hexagonal Os (osmium) [#194], under uniaxial tension along [2$\bar{1}$$\bar{1}$0], all other stress components relaxed by RPBE (remark: not checked against measurements) → engineering tensile strain at peak stress 12.5 %
cubic Ru (elemental ruthenium) [#225], under uniaxial tension along [210], all other stress components relaxed by DFT-r2SCAN (remark: not checked against measurements; in r2SCAN an instability sets in before the peak) → engineering tensile strain at peak stress 16.1 %